Computed values

Task: estimate the r2SCAN with the gap of HSE06, with independent particles result for Li5NbO5 [C2/m].
Answer: largest principal static electronic refractive index n(0) 1.90 and oscillator energy in the single-oscillator model of refractive index dispersion 8.8 eV

Q: What does r2SCAN+rVV10 with the gap of HSE06, with independent particles give for ordered MoSe₀.₅S₁.₅ [P2₁/m]?
A: The largest principal static electronic refractive index n(0) is 3.72 and the oscillator energy in the single-oscillator model of refractive index dispersion is 3.8 eV.

Task: estimate the r2SCAN with the gap of HSE06, with independent particles result for ZnBeTe₂ [P4̄m2].
Answer: largest principal static electronic refractive index n(0) 2.69 and oscillator energy in the single-oscillator model of refractive index dispersion 5.5 eV

Q: What does r2SCAN with the gap of HSE06, with independent particles give for Ta₃N₅ [Cmcm]?
A: The largest principal static electronic refractive index n(0) is 2.96 and the oscillator energy in the single-oscillator model of refractive index dispersion is 5.4 eV.

Task: estimate the r2SCAN+rVV10 with the gap of HSE06, with independent particles result for Al₂SnTe [I4̄2d].
Answer: largest principal static electronic refractive index n(0) 3.32 and oscillator energy in the single-oscillator model of refractive index dispersion 3.5 eV

Q: What does r2SCAN with the gap of HSE06, with independent particles give for SrLaMgTaO₆ [P2₁]?
A: The largest principal static electronic refractive index n(0) is 2.00 and the oscillator energy in the single-oscillator model of refractive index dispersion is 10.0 eV.

Task: estimate the r2SCAN with the gap of HSE06, with independent particles result for AgZn₂InTe₄ [I4̄].
Answer: largest principal static electronic refractive index n(0) 2.87 and oscillator energy in the single-oscillator model of refractive index dispersion 3.7 eV

Q: What does r2SCAN with the gap of HSE06, with independent particles give for CuGa3As2Te2 [P-4m2]?
A: The largest principal static electronic refractive index n(0) is 3.35 and the oscillator energy in the single-oscillator model of refractive index dispersion is 3.2 eV.

Task: estimate the r2SCAN+rVV10 with the gap of HSE06, with independent particles result for Ba2ThS6 [P42/nmc].
Answer: largest principal static electronic refractive index n(0) 2.35 and oscillator energy in the single-oscillator model of refractive index dispersion 6.5 eV

Q: What does r2SCAN with the gap of HSE06, with independent particles give for rock-salt MgS [Fm-3m]?
A: The largest principal static electronic refractive index n(0) is 2.25 and the oscillator energy in the single-oscillator model of refractive index dispersion is 7.6 eV.

Task: estimate the r2SCAN with the gap of HSE06, with independent particles result for X1-La₂SiO₅.
Answer: largest principal static electronic refractive index n(0) 1.87 and oscillator energy in the single-oscillator model of refractive index dispersion 10.9 eV

Q: What does r2SCAN with the gap of HSE06, with independent particles give for double perovskite Ba₂CaTeO₆?
A: The largest principal static electronic refractive index n(0) is 1.88 and the oscillator energy in the single-oscillator model of refractive index dispersion is 11.0 eV.

Q: What does r2SCAN with the gap of HSE06, with independent particles give for BaGe₄O₉ [P6̄c2]?
A: The largest principal static electronic refractive index n(0) is 1.72 and the oscillator energy in the single-oscillator model of refractive index dispersion is 11.4 eV.

Task: estimate the r2SCAN with the gap of HSE06, with independent particles result for double perovskite Sr₂YNbO₆.
Answer: largest principal static electronic refractive index n(0) 2.01 and oscillator energy in the single-oscillator model of refractive index dispersion 9.0 eV

Task: estimate the r2SCAN with the gap of HSE06, with independent particles result for AgZn3GaS5 [P1].
Answer: largest principal static electronic refractive index n(0) 2.34 and oscillator energy in the single-oscillator model of refractive index dispersion 6.6 eV

Q: What does r2SCAN with the gap of HSE06, with independent particles give for ordered PbZr₀.₂Ti₀.₈O₃ [Cmm2]?
A: The largest principal static electronic refractive index n(0) is 2.35 and the oscillator energy in the single-oscillator model of refractive index dispersion is 7.7 eV.